First-principles data

| formula | space group | case | method | remark | substitution energy [eV] |
|---|---|---|---|---|---|
| Heusler Ag₂LiSn | #225 | Ag-site Cd, 1 out of 16 | GGA-PBE | - | 0.27 |
| wurtzite zinc sulfide | #186 | Zn-site Cd, 1 out of 18 | r²SCAN | - | 0.52 |
| cubic LiPd₇ | #225 | Li-site Mg, 1 out of 4 | SevenNet-l3i5 (machine-learned potential) | - | -0.89 |
| cadmium germanium phosphide chalcopyrite | - | Cd-site Tl, 1 out of 8 | PBE+D3 | doubtful: it includes the strain energy of another functional's geometry | 1.30 |
| orthorhombic Si₄TaTi₃ | #47 | Ta-site Zr, 1 out of 4 | GGA-PBE | - | -0.48 |
| trigonal NbS₄Sn | #164 | Sn-site In, 1 out of 4 | MACE-MPA-0 (machine-learned potential) | doubtful: it includes the strain energy of another functional's geometry | 0.30 |
| orthorhombic CoNiSi₈Ti₂ | #65 | Ti-site Sc, 1 out of 4 | DFT-LDA | doubtful: it includes the strain energy of another functional's geometry | 0.17 |
| CuPt-ordered In2PAs | R3m | Pb substituting for In (next to 3 As and 1 P), 1 in 14 | TPSS | doubtful: it includes the strain energy of another functional's geometry | 1.08 |
| rhombohedral AlBiGaSb | #160 | Sb-site Ge, 1 out of 7 | DFT-LDA | doubtful | 0.44 |
| tetragonal C₂GeSi₂Sn | #119 | Ge-site Ga, 1 out of 5 | r²SCAN | - | 0.45 |
| α-germanium nitride | - | N-site C (site 3 of 4), 1 out of 16 | PBE+D3 | doubtful: it includes the strain energy of another functional's geometry | 2.62 |
| CdSnAs2 | R-3m | In substituting for Sn, 1 in 7 | optB88-vdW | doubtful: it includes the strain energy of another functional's geometry | -0.04 |
| WZ aluminum arsenide | - | As-site Se, 1 out of 18 | GGA-PBEsol | doubtful | 0.39 |
| hexagonal B₄ReRu | #187 | Ru-site Cu, 1 out of 4 | r²SCAN | - | 2.34 |
| monoclinic Ni₅Pt₃Si₈ | #6 | Ni-site Fe (site 5 of 5), 1 out of 10 | GGA-PBE | - | -0.12 |
| tetragonal MgO₂Zn | #115 | Zn-site In, 1 out of 8 | r2SCAN+D3(BJ) | doubtful | 1.35 |
| cubic FeNiV₆ | #200 | Fe-site Cr, 1 out of 4 | revTPSS | doubtful: it includes the strain energy of another functional's geometry | 0.75 |
| monoclinic Ge₃N₈Si₃ | #9 | Ge-site B (site 1 of 3), 1 out of 6 | GGA-PBEsol | - | 0.37 |
| SnPbS2 | P4/mmm | Bi substituting for Pb, 1 in 8 | DFT-LDA | doubtful: it includes the strain energy of another functional's geometry | 0.66 |
| monoclinic Al₈S₃Se₅ | #6 | Al-site Ge (site 7 of 8), 1 out of 16 | r2SCAN+rVV10 | doubtful: it includes the strain energy of another functional's geometry | 2.03 |
| monoclinic MgSiO₃ (magnesium metasilicate) | #12 | Mg-site Ga, 1 out of 6 | GGA-PBE | - | 4.22 |
| tetragonal Br₄CdHg | #115 | Cd-site Li, +2% biaxial strain in the (001) plane, 1/4 doping | GGA-PBE | doubtful: it includes the strain energy of another functional's geometry | 0.53 |
| Sn2GeSi | R3m | Sb substituting for Sn (next to 1 Si and 3 Sn), 1 in 14 | r²SCAN | - | 0.15 |
| TiWAl6 | P4/mmm | Hf substituting for Ti, 1 in 4 | GGA-PBEsol | doubtful: it includes the strain energy of another functional's geometry | 0.21 |
| cubic GaIn | #221 | Ga-site Zn, 1 out of 16 | r²SCAN | - | 0.02 |
| hexagonal WSeS (tungsten sulfoselenide) | #187 | S-site As (site 1 of 2), 1 out of 12 | MACE-MPA-0+D3(BJ) (machine-learned potential) | - | 1.88 |
| cubic WS₃ (tungsten trisulfide) | #221 | W-site vanadium, 1 out of 8 | GGA-PBEsol | doubtful | -0.24 |
| monoclinic CGe₅Si₆ | #8 | Si-site Ga (site 3 of 6), 1 out of 18 | GGA-PBE | doubtful: it includes the strain energy of another functional's geometry | 0.16 |
| trigonal AlAs₂In₂Sb | #156 | Sb-site Si, (0001) biaxial strain ε_∥ = -1.6% (ordered-cell indexing), 1 of 4 sublattice sites | DFT-LDA | doubtful: it includes the strain energy of another functional's geometry | 0.52 |
| triclinic AlGaO₃ | #2 | Al-site Cd, 1 out of 6 | GGA-PBE | doubtful: it includes the strain energy of another functional's geometry | 6.90 |
| rhombohedral Al₄AsP₂Sb | #160 | Sb-site Se, 1 out of 4 | r2SCAN+D3(BJ)-ATM | - | -0.70 |
| trigonal SSeSn | #156 | S-site N (site 1 of 2), 1 out of 8 | PET-OMat-S+D3(BJ) (machine-learned potential) | - | 2.73 |